Simulation summary

Within r²SCAN-D4//ωB97X-D3(BJ), the gas-phase dissociative ionization e⁻ + GaEtCl2 → GaEtCl + Cl⁺ + 2 e⁻ (remark: not checked against measurements) is found to have a thermochemical threshold energy at 0 K of 17.34 eV.
Within rev-vdW-DF2, solid Ti2(C3H9NSi)2(C5H4Me)2Cl2 (C3H9NSi has SMILES C[Si](C)(C)[N-2]) (molecular crystal, space group P-421c, 4 formula units per primitive cell) is found to have a mean Ti-Cl bond length of 2.291 Å, a mean Ti-N bond length of 1.905 Å, a mean Ti-C bond length of 2.401 Å, a mean bridged Ti-Ti distance of 2.783 Å, a shortest intermolecular C-H contact of 2.75 Å and a shortest intermolecular H-H contact of 2.20 Å.